With an optimally tuned hybrid (PBE-based, with a spin-orbit correction), we obtain for barium zirconate (BaZrO3) (space group Imma) a theoretical E_g,dir − E_g,fund (OT hybrid functional) of 0.00 eV.